First-principles data

DFT (PBEsol) predicts that TaSi [P-6m2, no. 187] (on the lattice of TaAs) has a density of states within about 0.2 eV of the Fermi level of 1.097 states/eV per atom and a mean Fermi velocity of 2.904 10⁵ m/s.
BEEF-vdW predicts that ZrSn2Te6 [P-31m] (remark: doubtful: it relaxed to a cell whose proportions differ from the given one's by over 8%) has a density of states within about 0.2 eV of the Fermi level of 0.996 states/eV per atom.
DFT (PBEsol) gives double perovskite Sr2AlTaO6 [Fm-3m] (at 4 GPa) a volume of 11.5 Å³ per atom.
DFT (PBEsol) predicts that Cu2B2S3Se [C2] (-1% biaxial strain in the (001) plane) has a computed band gap of 1.42 eV.